Simulation summary

## H at an O vacancy site in amorphous In Sn oxide with In and Sn in the atomic ratio 5:1
DD-PBE0 results
remark: a learned potential made the glass; not checked against measurements; in r2SCAN it would probably ionise first at some sites
σ over sites of the lowest single-hop barrier for metal-bonded H to hydroxyl, charge +1: 0.42 eV